Calculated properties

According to HLE16, the strontium iridium oxide Sr2IrO4 (P4/mmm) ((100)-plane biaxial strain: -2%) has a largest spin moment on one atom of 1.618 μB. In the lab, unstrained Sr2IrO4 (I41/acd) shows an ordered moment of 0.3 μB (for Ir).
At the r2SCAN level, the lithium osmium bismuth oxide LiOsBi2O6 (R3) shows a largest spin moment on one atom of 2.071 μB.